Simulation summary

r2SCAN meta-GGA run on amorphous InGaZnO4 (cooled at 270 K/ps), Zn atom (neighbours O at 1.93, 1.94, 2.03 and 2.19 Å; nearest metal Ga at 2.87 Å; 2.46 Å from the defect) at an O vacancy (charge +1; the missing O was bonded to 1 In and 3 Zn; nearest metals In at 1.8 Å, Zn at 2.2 Å, Zn at 2.4 Å, Zn at 2.5 Å and Ga at 3.5 Å) (remark: a learned potential made the glass; it may ionize in a larger cell; this form is never the stable one in HSE06) finished: spin-up minus spin-down s-electron count in the atomic PAW sphere = 0.005 electrons, p spin population ρp inside the atom's PAW sphere = 0.006 electrons, spin-up minus spin-down d occupation in the atom's PAW sphere = 0.010 electrons
rev-vdW-DF2//r2SCAN+rVV10 run on MoCl₅ precursor or reactant on a dried a-SiO₂ film surface with strained, exposed Si and 1.4 free OH/nm², coverage 0.69 per nm², reacted: split into MoCl4 (on O) and Cl (on Si), 1 Mo-Cl bond opened (remark: the same calculation in r2SCAN+rVV10 missed its lab check; one small patch, and a learned potential made the glass; the surface is metastable, as it has a lower form; other products may be lower) finished: reaction energy for chemisorption from the gas, with reaction at the surface (negative = exothermic) = -2.72 eV